Computed values

## amorphous InGaZnO4 of low density (5.24 g/cm³), O atom (bonded to 1 Ga and 2 Zn at 1.82 to 1.94 Å), defect-free, quenched sample 7
LAK on r2SCAN geometries results
remark: such values missed their lab check; a learned potential made the glass
quadrupole coupling C_Q of ¹⁷O: 3.98 MHz